Computed values

We ran r²SCAN on an amorphous Si₀.₉Y₀.₁O₁.₆₇N₀.₁₉ gate dielectric on 3C-SiC (remark: a learned potential made the glass; this method failed its lab check) and found that its gate dielectric density is 2.515 g/cc and its optical permittivity of the dielectric is 2.402. We ran r2SCAN with HSE06 band edges on CdS(0001) contacted by CaMg₂ (remark: this method failed its lab check) and found that its Schottky barrier Φ_n is -0.76 eV and its Schottky barrier Φ_p is 2.93 eV. We ran r2SCAN+rVV10 on Nb(110) on NiSi(011) (MnP structure) (remark: this method failed its lab check) and found that its interface separation energy is 3.92 J m⁻², its adhesion work (no more than twice the surface energy of the metal) is 3.92 J m⁻² and its wetting angle is 55 degrees. When an amorphous Ti₀.₆Si₀.₄O₁.₇₁N₀.₁₉ gate dielectric on 4H-SiC is calculated with r²SCAN (remark: a learned potential made the glass), the gate dielectric density is 2.764 g/cc and the optical permittivity of the dielectric is 3.541.